Computed values

Ti2MoRh in P4/mmm | r2SCAN | ρλ product along the least favorable axis 12.6 ×10⁻¹⁶ Ω m²
Sr2Ir3AuGa4 in P-4m2 | r2SCAN | ρλ product along the least favorable axis 26.1 ×10⁻¹⁶ Ω m²
CaRhAl in Pbcm | r2SCAN | ρλ product along the least favorable axis 38.4 ×10⁻¹⁶ Ω m²
YNiAl2 in Cmmm | r2SCAN | ρλ product along the least favorable axis 33.1 ×10⁻¹⁶ Ω m²
SrPdSn in C2/m | r2SCAN | ρλ product along the least favorable axis 40.5 ×10⁻¹⁶ Ω m²
Pt2CuGe in Fmmm | r2SCAN | ρλ product along the least favorable axis 19.0 ×10⁻¹⁶ Ω m²
Sc5CS4 in I4/m | r2SCAN | ρλ product along the least favorable axis 14.6 ×10⁻¹⁶ Ω m²
CaZnGa4 in Cmcm | r2SCAN | ρλ product along the least favorable axis 18.8 ×10⁻¹⁶ Ω m²
Ca3Cu2Si3 in Cmcm | r2SCAN | ρλ product along the least favorable axis 53.7 ×10⁻¹⁶ Ω m²
YSn2Ge in P4/mmm | r2SCAN | ρλ product along the least favorable axis 10.6 ×10⁻¹⁶ Ω m²
SrBiSb in P21/m | r2SCAN+rVV10 | ρλ product along the least favorable axis 286 ×10⁻¹⁶ Ω m²
Ca4CoSn8 in Pmm2 | r2SCAN | ρλ product along the least favorable axis 62.7 ×10⁻¹⁶ Ω m²